Calculated properties

According to LDA, CuSr2O3 (Immm, orthorhombic) has a N(E) within ~0.2 eV of EF of 0.113 states/eV per atom. According to HISS+SOC, Au4Al3Ca (P4/mmm, tetragonal) (same cell size and shape as CaMg3Au4) has a N(E) within ~0.2 eV of EF of 0.254 states/eV per atom. According to r2SCAN, RuTi3CN3 (P4mm, tetragonal) (same cell size and shape as Ti3NbCN3) has a N(E) within ~0.2 eV of EF of 0.358 states/eV per atom. At the LDA level, Sn7C (Pmm2) (+1.5% uniaxial strain along [001]) shows a N(E) within ~0.2 eV of EF of 0.217 states/eV per atom, an energy difference ΔE with respect to the unstrained lattice of 1.233 meV per atom and a uniaxial tensile stress (negative in compression) of 0.911 GPa. According to rev-vdW-DF2, ordered NaGaS1.5Se0.5 (P3m1, trigonal) (at a pressure of 3 GPa) has a N(E) within ~0.2 eV of EF of 0.505 states/eV per atom. At the LDA level, RuWTa2 (Fm-3m, cubic) (remark: doubtful: the average over energy may be far from the value at the Fermi level itself, and can even change the other way) shows a N(E) within ~0.2 eV of EF of 0.399 states/eV per atom. According to PBEsol, InPdTi4C2 (P-6m2, hexagonal) has a N(E) within ~0.2 eV of EF of 0.684 states/eV per atom, a shear modulus (VRH average) of 76.12 GPa, a VRH Young's modulus of 197.0 GPa, a C11 of 296.0 GPa, a C12 of 97.62 GPa and a C13 of 91.67 GPa. According to r2SCAN+SOC, ordered Mg0.5Zn1.5Ag (P6/mmm, hexagonal) has a N(E) within ~0.2 eV of EF of 0.285 states/eV per atom.